Calculated properties

formula, case, theory, remark, energy relative to the polar o-phase (Pca2_1) film [meV per formula unit]
"P42/nmc tetragonal HfO₂, Y on 6.25% of cation sites, compensating O vacancies on 1.56% of O sites", "εxx = εyy = 0% referred to the polar phase's (111) plane, this phase's own lowest-energy orientation, one SQS realization, Hf₃₀Y₂O₆₃", HSE06 on r²SCAN+rVV10 geometries, the same calculation in r2SCAN+rVV10 missed its lab check, 38.6